Calculated properties

Within HSE06@PBE, the (100) surface of HfO2 (Pca21) (5.2 Å film) is found to have an E_vac − E_CBM of 2.74 eV. Experimentally, HfO2 (phase not stated) has an electron affinity of 2.7 eV.
Within DFT (PBE), the (11-20) surface of NaBiS2 (R-3m) (6.0 Å film) is found to have an E_vac − E_CBM of 3.94 eV.
Within DFT (PBEsol), a copper atom occupying a nickel lattice site (CuNi) in NiO (R-3m, no. 166) (1 in 14) is found to have a net magnetic moment of the simulation cell (spin only) of 1 μB and a maximum atom-resolved spin moment of 1.293 μB.
ordered Zr0.4Ti0.6N (R-3m, no. 166) was studied in DFT (r2SCAN), where its unit-cell edge length a equals 3.099 angstrom and its unit-cell edge length c equals 37.94 angstrom.
Within SevenNet-l3i5 (machine-learned potential), Zr2BiNaO6 (C2/m, no. 12) is found to have a volume of 17.1 Å^3/atom.
The (100) surface of LiFeP (P4/nmm) (7.3 Å film) was studied in DFT (r2SCAN) (remark: doubtful), where its work function equals 4.32 eV.
Within DFT (PBEsol), ordered Sn0.5Ge0.5Se0.5S1.5 (P1, no. 1) is found to have a volume of 26.3 Å^3/atom.
Within rev-vdW-DF2, ordered GeS0.5Se0.5 (Pmc21, no. 26) is found to have a volume of 22.2 Å^3/atom.